Simulation summary

When PtZnSi (P4/nmm, #129) is calculated with DFT (r2SCAN), the magnetization M is 0.00 μB/atom.
We ran HSE06+D3 on Na$_2$PdCl$_6$ (R-3, #148) and found that its magnetization M is 0.00 μB/atom.
When NaYPo$_2$ (R-3m, #166) is calculated with r2SCAN+rVV10, the magnetization M is 0.00 μB/atom.
When SnGe$_2$S$_6$ (Ccce, #68) is calculated with vdW-DF3-opt2, the magnetization M is 0.00 μB/atom.